{"formula": "FrLa(SeO3)2", "sg": "C2/c", "xc": "r²SCAN", "electrons per atom (filled shells, O 2p)": 4.8, "band centre from the valence band top (filled shells, O 2p) [eV]": -2.29}
{"formula": "C11H13ClF3N3O4S3", "sg": "Cc", "xc": "r2SCAN+rVV10", "electrons per atom (filled shells, N 2p)": 3.8, "band centre from the valence band top (filled shells, N 2p) [eV]": -5.21, "electrons per atom (filled shells, S 3p)": 2.4, "band centre from the valence band top (filled shells, S 3p) [eV]": -4.80, "electrons per atom (filled shells, Cl 3p)": 5.1, "band centre from the valence band top (filled shells, Cl 3p) [eV]": -3.59}
{"formula": "CsCuPdF5", "sg": "Imma", "xc": "r2SCAN+U", "electrons per atom (filled shells, Cs 5p)": 6.0, "band centre from the valence band top (filled shells, Cs 5p) [eV]": -7.21, "electrons per atom (filled shells, Cu 3d)": 9.1, "band centre from the valence band top (filled shells, Cu 3d) [eV]": -4.67, "electrons per atom (filled shells, Pd 4d)": 8.4, "band centre from the valence band top (filled shells, Pd 4d) [eV]": -2.00}
{"formula": "NH4Ga(NH3)F4", "sg": "C2/m", "xc": "r2SCAN+rVV10", "electrons per atom (filled shells, H 1s)": 0.4, "band centre from the valence band top (filled shells, H 1s) [eV]": -5.77, "electrons per atom (filled shells, F 2p)": 5.7, "band centre from the valence band top (filled shells, F 2p) [eV]": -1.71}
{"formula": "Sc4Pd7Si2", "sg": "Pbam", "xc": "r²SCAN", "electrons per atom (filled shells, Sc 3d)": 1.7, "band centre from the Fermi level (filled shells, Sc 3d) [eV]": -2.43, "electrons per atom (filled shells, Pd 4d)": 9.3, "band centre from the Fermi level (filled shells, Pd 4d) [eV]": -3.64, "electrons per atom (filled shells, Si 3p)": 3.1, "band centre from the Fermi level (filled shells, Si 3p) [eV]": -3.76}
{"formula": "La2IrPd3Si4", "sg": "P-4m2", "xc": "r²SCAN", "electrons per atom (filled shells, Pd 4d)": 9.2, "band centre from the Fermi level (filled shells, Pd 4d) [eV]": -4.21, "electrons per atom (filled shells, Si 3p)": 2.8, "band centre from the Fermi level (filled shells, Si 3p) [eV]": -3.58}
{"formula": "Sc2RuIn3", "sg": "P63/mmc", "xc": "r²SCAN", "electrons per atom (filled shells, In 5p)": 2.4, "band centre from the Fermi level (filled shells, In 5p) [eV]": -3.12}
{"formula": "CaYMg2", "sg": "P4/mmm", "xc": "r²SCAN", "electrons per atom (filled shells, Y 4d)": 2.6, "band centre from the Fermi level (filled shells, Y 4d) [eV]": -0.96}
{"formula": "MgZnAl", "sg": "Imma", "xc": "r²SCAN", "electrons per atom (filled shells, Zn 3d)": 9.9, "band centre from the Fermi level (filled shells, Zn 3d) [eV]": -8.05, "electrons per atom (filled shells, Al 3p)": 3.2, "band centre from the Fermi level (filled shells, Al 3p) [eV]": -3.85}
{"formula": "C4H6AgN3O5", "sg": "Pnma", "xc": "r2SCAN+rVV10", "electrons per atom (filled shells, N 2p)": 3.0, "band centre from the valence band top (filled shells, N 2p) [eV]": -6.76, "electrons per atom (filled shells, H 1s)": 0.6, "band centre from the valence band top (filled shells, H 1s) [eV]": -6.59}
{"formula": "C11H13N2O5PZn", "sg": "P21", "xc": "r2SCAN+rVV10", "electrons per atom (filled shells, N 2p)": 3.6, "band centre from the valence band top (filled shells, N 2p) [eV]": -7.47, "electrons per atom (filled shells, H 1s)": 0.6, "band centre from the valence band top (filled shells, H 1s) [eV]": -6.55, "electrons per atom (filled shells, Zn 3d)": 9.9, "band centre from the valence band top (filled shells, Zn 3d) [eV]": -5.63}
{"formula": "NaLaIn2Cl6", "sg": "R3", "xc": "r2SCAN+rVV10", "electrons per atom (filled shells, Cl 3p)": 5.5, "band centre from the valence band top (filled shells, Cl 3p) [eV]": -2.28}
{"formula": "SrCaZn2", "sg": "Fm-3m", "xc": "r²SCAN", "electrons per atom (filled shells, Zn 3d)": 10, "band centre from the Fermi level (filled shells, Zn 3d) [eV]": -7.17}
{"formula": "Zr5AlSb2", "sg": "I4/mcm", "xc": "r²SCAN", "electrons per atom (filled shells, Zr 4d)": 3.2, "band centre from the Fermi level (filled shells, Zr 4d) [eV]": -1.68, "electrons per atom (filled shells, Al 3p)": 2.4, "band centre from the Fermi level (filled shells, Al 3p) [eV]": -2.32, "electrons per atom (filled shells, Sb 5s)": 1.5, "band centre from the Fermi level (filled shells, Sb 5s) [eV]": -10.24}
{"formula": "Zr12Zn3In", "sg": "P4/mmm", "xc": "r²SCAN", "electrons per atom (filled shells, In 5p)": 2.5, "band centre from the Fermi level (filled shells, In 5p) [eV]": -2.28}
{"formula": "C12H17NO5S", "sg": "P-1", "xc": "r2SCAN+rVV10", "electrons per atom (filled shells, N 2p)": 4.1, "band centre from the valence band top (filled shells, N 2p) [eV]": -4.08, "electrons per atom (filled shells, S 3p)": 1.7, "band centre from the valence band top (filled shells, S 3p) [eV]": -6.41}
{"formula": "LiCu3TiSe4", "sg": "P-43m", "xc": "r²SCAN", "electrons per atom (filled shells, Cu 3d)": 9.7, "band centre from the valence band top (filled shells, Cu 3d) [eV]": -2.05, "electrons per atom (filled shells, Ti 3d)": 2.9, "band centre from the valence band top (filled shells, Ti 3d) [eV]": -2.62, "electrons per atom (filled shells, Se 4p)": 4.8, "band centre from the valence band top (filled shells, Se 4p) [eV]": -3.43}
{"formula": "LaMn2Al2C", "sg": "P4/mmm", "xc": "r²SCAN", "electrons per atom (filled shells, Al 3p)": 2.3, "band centre from the Fermi level (filled shells, Al 3p) [eV]": -2.53, "electrons per atom (filled shells, C 2p)": 3.3, "band centre from the Fermi level (filled shells, C 2p) [eV]": -3.62}
{"formula": "VCuGe2", "sg": "P4/nmm", "xc": "r²SCAN", "electrons per atom (filled shells, Ge 4p)": 2.9, "band centre from the Fermi level (filled shells, Ge 4p) [eV]": -4.25}
{"formula": "Ag4TeO5", "sg": "C2/c", "xc": "r²SCAN", "electrons per atom (filled shells, O 2p)": 5.0, "band centre from the valence band top (filled shells, O 2p) [eV]": -3.63}
{"formula": "CaCuP2", "sg": "Cmcm", "xc": "r²SCAN", "electrons per atom (filled shells, Cu 3d)": 9.7, "band centre from the Fermi level (filled shells, Cu 3d) [eV]": -3.81, "electrons per atom (filled shells, P 3p)": 4.1, "band centre from the Fermi level (filled shells, P 3p) [eV]": -3.81}
{"formula": "TlGdSiSe4", "sg": "P21", "xc": "r2SCAN+rVV10", "electrons per atom (filled shells, Tl 6s)": 1.9, "band centre from the valence band top (filled shells, Tl 6s) [eV]": -4.06, "electrons per atom (filled shells, Tl 6p)": 0.9, "electrons per atom (filled shells, Gd 5d)": 1.8, "electrons per atom (filled shells, Gd 4f)": 7.1, "band centre from the valence band top (filled shells, Gd 4f) [eV]": -4.66}
{"formula": "CaIrAsO6", "sg": "P-31c", "xc": "r²SCAN", "electrons per atom (filled shells, Ir 5d)": 6.3, "band centre from the valence band top (filled shells, Ir 5d) [eV]": -4.51, "electrons per atom (filled shells, As 4s)": 0.7, "band centre from the valence band top (filled shells, As 4s) [eV]": -10.27, "electrons per atom (filled shells, As 4p)": 1.1, "band centre from the valence band top (filled shells, As 4p) [eV]": -6.76}
{"formula": "C7H6N4O4", "sg": "P-1", "xc": "r2SCAN+rVV10", "electrons per atom (filled shells, N 2p)": 2.7, "band centre from the valence band top (filled shells, N 2p) [eV]": -6.75}
{"formula": "La5Sn2O12", "sg": "C2/m", "xc": "r²SCAN", "electrons per atom (filled shells, Sn 5p)": 0.9, "band centre from the Fermi level (filled shells, Sn 5p) [eV]": -3.21, "electrons per atom (filled shells, O 2p)": 4.8, "band centre from the Fermi level (filled shells, O 2p) [eV]": -1.31}
{"formula": "Ba2ScPd4Sn3", "sg": "P-4m2", "xc": "r²SCAN", "electrons per atom (filled shells, Ba 5p)": 6.0, "band centre from the Fermi level (filled shells, Ba 5p) [eV]": -13.49, "electrons per atom (filled shells, Sc 3d)": 1.7, "band centre from the Fermi level (filled shells, Sc 3d) [eV]": -1.98, "electrons per atom (filled shells, Pd 4d)": 9.4, "band centre from the Fermi level (filled shells, Pd 4d) [eV]": -3.19}
{"formula": "Cs4(O2)6Cl", "sg": "Im-3", "xc": "r²SCAN", "electrons per atom (filled shells, Cs 5p)": 6.0, "band centre from the valence band top (filled shells, Cs 5p) [eV]": -8.12, "electrons per atom (filled shells, Cl 3p)": 5.8, "band centre from the valence band top (filled shells, Cl 3p) [eV]": -1.73, "electrons per atom (filled shells, O 2p)": 4.0, "band centre from the valence band top (filled shells, O 2p) [eV]": -5.28}
{"formula": "Ba3PdTe2O9", "sg": "P-3m1", "xc": "r²SCAN", "electrons per atom (filled shells, Te 5p)": 1.4, "band centre from the Fermi level (filled shells, Te 5p) [eV]": -6.98, "electrons per atom (filled shells, O 2p)": 5.0, "band centre from the Fermi level (filled shells, O 2p) [eV]": -4.13}
{"formula": "Mg2Pd5As2", "sg": "P4/mmm", "xc": "r²SCAN", "electrons per atom (filled shells, Pd 4d)": 9.4, "band centre from the Fermi level (filled shells, Pd 4d) [eV]": -3.24, "electrons per atom (filled shells, As 4s)": 1.6, "band centre from the Fermi level (filled shells, As 4s) [eV]": -12.30, "electrons per atom (filled shells, As 4p)": 3.7, "band centre from the Fermi level (filled shells, As 4p) [eV]": -4.77}
{"formula": "TlNiInBr6", "sg": "P312", "xc": "r2SCAN+U+rVV10", "electrons per atom (filled shells, Tl 6s)": 2.0, "band centre from the valence band top (filled shells, Tl 6s) [eV]": -3.39, "electrons per atom (filled shells, Tl 6p)": 0.8, "electrons per atom (filled shells, Ni 3d)": 8.3, "band centre from the valence band top (filled shells, Ni 3d) [eV]": -3.68, "electrons per atom (filled shells, In 5s)": 0.9}
{"formula": "Er4NiGa12", "sg": "Im-3m", "xc": "r²SCAN", "electrons per atom (filled shells, Er 5d)": 2.4, "band centre from the Fermi level (filled shells, Er 5d) [eV]": -2.97, "electrons per atom (filled shells, Ni 3d)": 8.9, "band centre from the Fermi level (filled shells, Ni 3d) [eV]": -2.42, "electrons per atom (filled shells, Ga 4s)": 1.1, "band centre from the Fermi level (filled shells, Ga 4s) [eV]": -6.53}
{"formula": "YNiBi", "sg": "P63mc", "xc": "r²SCAN", "electrons per atom (filled shells, Y 4d)": 2.2, "band centre from the Fermi level (filled shells, Y 4d) [eV]": -2.94, "electrons per atom (filled shells, Ni 3d)": 9.0, "band centre from the Fermi level (filled shells, Ni 3d) [eV]": -2.00, "electrons per atom (filled shells, Bi 6s)": 1.6, "band centre from the Fermi level (filled shells, Bi 6s) [eV]": -12.03}